DFT results

MgCd2S2Te in P3m1, trigonal, 3 GPa by PBEsol (remark: without LO-TO splitting) -> maximum zone-center phonon frequency (no LO-TO splitting) 322 1/cm
Ge2SSe3 in P-3m1 by rVV10 -> V/N 23 Å³/atom
zinc metastannate in C2/m, monoclinic by r²SCAN+rVV10 -> E_f -1.8 eV atom⁻¹
ScIrGa2 in Cmcm, orthorhombic, 6 GPa by HISS -> calculated bandgap 0.0 eV
ZnGaPO in Pca21, orthorhombic by HSE06 (remark: without LO-TO splitting) -> maximum zone-center phonon frequency (no LO-TO splitting) 503 1/cm
BaLaNi2Bi2 in P-3m1, trigonal by PBEsol -> compression modulus 62 GPa
CaTa2O6 in P-31m by r2SCAN -> elastic constant C13 60.13 GPa, elastic constant C33 111.0 GPa, elastic constant C44 46.03 GPa, Poisson's ratio (Hill) 0.292, longitudinal wave velocity of the polycrystalline aggregate 5.257 km/s, polycrystalline transverse sound velocity 2.850 km/s
InSn in Pmmn, orthorhombic by optB86b-vdW -> density of states N(E) averaged over approximately E_F ± 0.2 eV 0.476 states/eV per atom